Compound; Symmetry; Functional; Result
Pt₂MgSr₂; Immm, No. 71; DFT (PBEsol); "phonon-limited resistivity along the most conductive direction at 300 K 9.93 μΩ·cm; ratio of the largest to the smallest principal resistivity 1.78; ρ_ph(77 K) from Ziman's resistivity formula 2.38 μΩ·cm; temperature coefficient of resistivity (TCR) due to electron-phonon scattering at 300 K 0.35 % per K; Drude transport lifetime τ_tr at T = 300 K 20.2 fs; DFT-PBEsol intraband plasma frequency 4.53 eV"
GaPt; P2₁3, No. 198; DFT (PBEsol); "phonon-limited resistivity along the most conductive direction at 300 K 27.60 μΩ·cm; ratio of the largest to the smallest principal resistivity 1.00; ρ_ph(77 K) from Ziman's resistivity formula 5.35 μΩ·cm; temperature coefficient of resistivity (TCR) due to electron-phonon scattering at 300 K 0.35 % per K; Drude transport lifetime τ_tr at T = 300 K 17.4 fs; DFT-PBEsol intraband plasma frequency 3.19 eV"
Y₂CaPPo₂; P3̄m1, No. 164; DFT (PBEsol); "phonon-limited resistivity along the most conductive direction at 300 K 26.08 μΩ·cm; ratio of the largest to the smallest principal resistivity 4.70; ρ_ph(77 K) from Ziman's resistivity formula 5.53 μΩ·cm; temperature coefficient of resistivity (TCR) due to electron-phonon scattering at 300 K 0.36 % per K; Drude transport lifetime τ_tr at T = 300 K 16.6 fs; DFT-PBEsol intraband plasma frequency 2.89 eV"
ZnNi; Pmma, No. 51; DFT (PBEsol); "phonon-limited resistivity along the most conductive direction at 300 K 4.98 μΩ·cm; ratio of the largest to the smallest principal resistivity 1.28; ρ_ph(77 K) from Ziman's resistivity formula 0.87 μΩ·cm; temperature coefficient of resistivity (TCR) due to electron-phonon scattering at 300 K 0.361 % per K; Drude transport lifetime τ_tr at T = 300 K 27.0 fs; DFT-PBEsol intraband plasma frequency 5.75 eV"
PdLi₂H₂; I4/mmm, No. 139; r2SCAN meta-GGA; phonon-limited resistivity along the most conductive direction at 300 K 7.42 μΩ·cm
Os₃Ti₂Hf; P4/mmm, No. 123; DFT (PBEsol); "phonon-limited resistivity along the most conductive direction at 300 K 4.47 μΩ·cm; ratio of the largest to the smallest principal resistivity 1.04; ρ_ph(77 K) from Ziman's resistivity formula 0.53 μΩ·cm; temperature coefficient of resistivity (TCR) due to electron-phonon scattering at 300 K 0.384 % per K; Drude transport lifetime τ_tr at T = 300 K 54.1 fs; DFT-PBEsol intraband plasma frequency 4.46 eV"
LuCoC2; P4/nmm; DFT (PBEsol); "phonon-limited resistivity along the most conductive direction at 300 K 12.41 μΩ·cm; ratio of the largest to the smallest principal resistivity 1.68; line resistivity at 8 nm linewidth and 300 K (square cross-section) 30.0 μΩ·cm"
Pd₂Li₃; R3̄m, No. 166; r2SCAN meta-GGA; "phonon-limited resistivity along the most conductive direction at 300 K 2.50 μΩ·cm; ratio of the largest to the smallest principal resistivity 6.62; phonon-limited resistivity at 77 K from the Ziman formula (r2SCAN) 0.46 μΩ·cm; r2SCAN relative temperature coefficient of the electron-phonon resistivity, d(ln ρ)/dT, at 300 K 0.391 % per K; Drude relaxation time at 300 K (r2SCAN) 38.2 fs; ħω_p (r²SCAN) 6.07 eV"
Bi₂Pd₂Ba; P2₁/m, No. 11; r2SCAN meta-GGA; phonon-limited resistivity along the most conductive direction at 300 K 28.98 μΩ·cm
Al₂PtSrSi; I4mm, No. 107; DFT (PBEsol); "phonon-limited resistivity along the most conductive direction at 300 K 15.49 μΩ·cm; ratio of the largest to the smallest principal resistivity 1.45; ρ_ph(77 K) from Ziman's resistivity formula 2.24 μΩ·cm; temperature coefficient of resistivity (TCR) due to electron-phonon scattering at 300 K 0.38 % per K; Drude transport lifetime τ_tr at T = 300 K 12.3 fs; DFT-PBEsol intraband plasma frequency 4.80 eV"
HfTiMoB2; Amm2; DFT (PBEsol); "phonon-limited resistivity along the most conductive direction at 300 K 11.60 μΩ·cm; ratio of the largest to the smallest principal resistivity 2.87; ρ_ph(77 K) from Ziman's resistivity formula 1.70 μΩ·cm; temperature coefficient of resistivity (TCR) due to electron-phonon scattering at 300 K 0.40 % per K; Drude transport lifetime τ_tr at T = 300 K 10.2 fs; DFT-PBEsol intraband plasma frequency 5.54 eV"
Li3PtH3; P4/mmm; DFT (PBEsol); "phonon-limited resistivity along the most conductive direction at 300 K 7.05 μΩ·cm; ratio of the largest to the smallest principal resistivity 24.63; ρ_ph(77 K) from Ziman's resistivity formula 1.28 μΩ·cm; temperature coefficient of resistivity (TCR) due to electron-phonon scattering at 300 K 0.487 % per K; Drude transport lifetime τ_tr at T = 300 K 37.2 fs; DFT-PBEsol intraband plasma frequency 3.56 eV"
Ag₃Li; I4/mmm, No. 139; DFT (PBEsol); "phonon-limited resistivity along the most conductive direction at 300 K 3.23 μΩ·cm; ratio of the largest to the smallest principal resistivity 1.09; ρ_ph(77 K) from Ziman's resistivity formula 0.58 μΩ·cm; temperature coefficient of resistivity (TCR) due to electron-phonon scattering at 300 K 0.37 % per K; Drude transport lifetime τ_tr at T = 300 K 24.4 fs; DFT-PBEsol intraband plasma frequency 7.66 eV"
Ni₂CaSi; P6₃/mmc, No. 194; r2SCAN meta-GGA; "phonon-limited resistivity along the most conductive direction at 300 K 8.48 μΩ·cm; ratio of the largest to the smallest principal resistivity 5.92; phonon-limited resistivity at 77 K from the Ziman formula (r2SCAN) 1.57 μΩ·cm; r2SCAN relative temperature coefficient of the electron-phonon resistivity, d(ln ρ)/dT, at 300 K 0.37 % per K; Drude relaxation time at 300 K (r2SCAN) 13.3 fs; ħω_p (r²SCAN) 5.60 eV"
AlZn₄Na; P6̄m2, No. 187; DFT (PBEsol); "phonon-limited resistivity along the most conductive direction at 300 K 11.47 μΩ·cm; ratio of the largest to the smallest principal resistivity 1.84; ρ_ph(77 K) from Ziman's resistivity formula 3.22 μΩ·cm; temperature coefficient of resistivity (TCR) due to electron-phonon scattering at 300 K 0.351 % per K; Drude transport lifetime τ_tr at T = 300 K 7.3 fs; DFT-PBEsol intraband plasma frequency 6.37 eV"
Al₂Os₂Si; I4/mmm, No. 139; DFT (PBEsol); "phonon-limited resistivity along the most conductive direction at 300 K 30.47 μΩ·cm; ratio of the largest to the smallest principal resistivity 1.58; ρ_ph(77 K) from Ziman's resistivity formula 8.25 μΩ·cm; temperature coefficient of resistivity (TCR) due to electron-phonon scattering at 300 K 0.35 % per K; Drude transport lifetime τ_tr at T = 300 K 27.3 fs; DFT-PBEsol intraband plasma frequency 2.11 eV"